Computed values

HSE06 predicts that a (010)-oriented surface of calcium metatantalate (CaTa2O6) (C2/m) (3.8 Å film) has a computed smallest direct gap of 5.009 eV. optB88-vdW gives a (010)-oriented surface of K2Cd3SnP4 (Cm) (4.3 Å film) a computed smallest direct gap of 0.939 eV.